First-principles data

Ti4CuAl3 in R3m, (11-20) face, d_slab = 7.1 Å by DFT-PBEsol → γ_surf 1.72 J m⁻²
La2NiCuGe2 in P-6m2, (11-20) surface, 6.2 Å film by SevenNet-l3i5 (machine-learned potential) → γ_surf 1.11 J m⁻²
YAgCuIn in F-43m, (110) face, d_slab = 7.1 Å by DFT (LDA) (remark: doubtful: it includes the strain energy of another functional's geometry) → γ_surf 1.36 J m⁻²
PtNi3 in I4/mmm, (100) face, d_slab = 3.6 Å by r2SCAN+rVV10 (remark: doubtful: it includes the strain energy of another functional's geometry) → γ_surf 2.68 J m⁻²